First-principles data

1. gas-phase dissociative electron attachment e⁻ + ZnEt(tBu) → Zn(tBu)⁻ + C2H5: r2SCAN-D4//ωB97X-D3(BJ) (remark: not checked against measurements) 0 K thermochemical limit for the reaction 1.63 eV